Calculated properties

Formula & System & Functional & Remark & Reaction energy of the ligand's uptake [eV] \\
\hline
F-covered monoclinic HfO$_{2}$(-111), 18.3 F atoms/nm² & reaction Hf(NMe2)2* + F* + HNMe2(g) → Hf(NMe2)3* + HF(g) at a top Hf atom (originally bonded to 6 F; already out on the surface, 6.3 Å from its lattice site), in a rebuilt form of the surface, 1.31 nm² cell & RPBE//r2SCAN+rVV10 & not checked against measurements; includes a rearrangement of the surface; the last uptake includes an O atom's return to its site; the surface has many rebuilt forms, and lower ones may exist; the surface is metastable, as it has a lower form & 0.90 \\
ScF$_{3}$(100) (6-fold coordinated site) & reaction ScBr* + F* + HBr(g) → ScBr2* + HF(g) at a top Sc atom (originally bonded to 6 F), 1.62 nm² cell & rev-vdW-DF2//r2SCAN+rVV10 & not checked against measurements & 0.19 \\
LaCl3(10-10) & reaction La(acnac)* + Cl* + Hacnac(g) → La(acnac)2* + HCl(g) (acnac = 4-iminopent-2-en-2-olate) at a top La atom (originally bonded to 8 Cl), 1.96 nm² cell & ωB97M-V//r2SCAN+rVV10 & not checked against measurements & -0.09 \\
MnCl2(10-14) & reaction Mn(HCOO)* + Cl* + HCOOH(g) → Mn(HCOO)2* + HCl(g) at a top Mn atom (originally bonded to 5 Cl), 1.58 nm² cell & HSE06-D3(BJ)//r2SCAN+rVV10 & not checked against measurements & 0.23 \\
fluorinated bixbyite Y$_{2}$O$_{3}$(111), F areal density 3.1 × 10¹⁴ cm⁻² & reaction Y* + F* + CH3OH(g) → Y(OCH3)* + HF(g) at a top Y atom (originally bonded to 3 O and 3 F), 1.94 nm² cell & ωB97M-V//r2SCAN+rVV10 & not checked against measurements & 0.51 \\
alpha-AlF$_{3}$ (01-12), 6-fold coordinated site & reaction Al(tfac)* + F* + Htfac(g) → Al(tfac)2* + HF(g) (tfac = trifluoroacetylacetonate) at a top Al atom (originally bonded to 6 F), 1.92 nm² cell & rev-vdW-DF2//r2SCAN+rVV10 & not checked against measurements; a state may be metastable & 0.28 \\
β-ZrF4(-111) & reaction Zr(Me2amd)* + F* + H(Me2amd)(g) → Zr(Me2amd)2* + HF(g) (Me2amd = N,N'-dimethylacetamidinate) at a top Zr atom (originally bonded to 6 F), 1.80 nm² cell & RPBE//r2SCAN+rVV10 & not checked against measurements & 2.04 \\
MgF$_{2}$(110) & reaction Mg* + en(g) → Mg(en)* (en = ethylenediamine) at a top Mg atom (originally bonded to 5 F), 1.58 nm² cell & HSE06-D3(BJ)//r2SCAN+rVV10 & not checked against measurements & -2.61 \\
CdF2(111) & reaction Cd* + F* + Si(CH3)3(OCH3)(g) → Cd(OCH3)* + SiF(CH3)3(g) at a top Cd atom (originally bonded to 7 F), 1.50 nm² cell & r2SCAN+rVV10 & not checked against measurements; a state may be metastable & -0.25 \\
SnF$_{4}$(001) & reaction SnH2* + F* + SiH4(g) → SnH3* + SiH3F(g) at a top Sn atom (originally bonded to 6 F), 1.65 nm² cell & HSE06-D3(BJ)//r2SCAN+rVV10 & not checked against measurements; a state may be metastable & 0.00 \\
fluorinated α-Al$_{2}$O$_{3}$ (0001) surface with an F coverage of 10.2 nm⁻² & reaction Al* + F* + Zn(C2H5)2(g) → Al(C2H5)* + ZnF(C2H5)(g) at a top Al atom (originally bonded to 3 F and 3 O), in a rebuilt form of the surface, 1.37 nm² cell & RPBE//r2SCAN+rVV10 & not checked against measurements; a state may be metastable; the surface has many rebuilt forms, and lower ones may exist & 0.63 \\